HSE06@PBE predicts that aluminum tantalate (space group No. 36) has a calculated band gap of 5.1 eV.

DFT-PBEsol predicts that potassium hexachlorotungstate(IV) (space group No. 225) has a Poisson's ratio (Hill average) of 0.290, a longitudinal speed of sound in a polycrystal of 2.815 km/s, a transverse speed of sound in a polycrystal of 1.531 km/s and an elastic Debye temperature of 173.3 K.